{"compound": "ordered Hf₀.₅Zr₀.₅O₂", "space_group": "Cmmm, No. 65", "system": "nitrogen interstitial (Nᵢ), chemical potentials referenced to the elemental phases", "method": "r2SCAN with HSE06 band edges", "remark": "a lower state may be missing; not checked against measurements", "formation energy with the Fermi level at midgap [eV]": 3.90, "ground-state defect charge for EF − EV = Eg/2 [e]": -1}